First-principles data

tetragonal Fe3PtTi4 (space group P4/mmm, tetragonal) was studied in r²SCAN, where its formation energy equals -0.43 eV atom⁻¹.